{"formula": "trigonal MgHgBeS3", "sg": "P3m1", "xc": "PBEsol", "density [g/cm³]": 4.445, "mean nearest-neighbor separation [Å]": 2.280, "lattice constant a [Å]": 3.851, "c lattice constant [Å]": 9.602, "mean bond length between the Be site and its 4 nearest neighbours [Å]": 2.237}
{"formula": "tetragonal Ru5Pt4Mn", "sg": "P4/mmm", "xc": "HSE06", "remark": "not the ground state; doubtful", "calculated bandgap energy [eV]": 0.00}
{"formula": "monoclinic YScFe2CGe2", "sg": "Cm", "xc": "r2SCAN", "lattice constant a [Å]": 10.47, "cell parameter along the b axis [Å]": 3.888, "c lattice constant [Å]": 6.649, "density [g/cm³]": 6.301, "mean nearest-neighbor separation [Å]": 2.133, "conventional-cell β [°]": 128.3}
{"formula": "trigonal Ni7PtSn8", "sg": "P-3m1", "case": "-2.25% axial strain along [1-100] at fixed cross-section", "xc": "HSE06", "DOS within ~0.4 eV of E_F [states/eV per atom]": 0.340, "strain energy per atom [meV/atom]": 5.049, "longitudinal stress in uniaxial tension (+) or compression (−) [GPa]": -4.300}